DFT results

Formula	Space group	Functional	Highest polar longitudinal optical phonon frequency [cm⁻¹]
orthorhombic U₂O(PO₄)₂	Cmce, #64	r²SCAN+U and HSE06	1250